Simulation summary

The Ar interstitial (Ar(i)) in monoclinic Al7 N8 Sc1 (Cm, monoclinic) (ordered alloy) was studied in DFT-r2SCAN (remark: the guest may have taken a host atom's site; this charge state isn't settled), where its net atomic charge of Ar from Bader analysis, defect charge state +4 equals -0.15 e.